We ran DFT-r2SCAN on a neutral O vacancy (next to 2 Ti) in Ba3Ti2SnO9 (P-3m1) (30-atom cell) and found that its mean outward shift of the defect site's first shell of neighbours is 0.152 Å and its largest shift of a host atom is 0.152 Å.